compound; space group; case; theory; cell volume per atom [Å³/atom]
PbZnY; P63/mmc, #194; ε_biax = -0.75% in the (11-20) plane; DFT-PBEsol; 23.1